Computed values

SevenNet-0 (machine-learned potential) run on monoclinic Ni2Co3RuSi4 [C2/m] finished: heat of formation = -0.45 eV atom⁻¹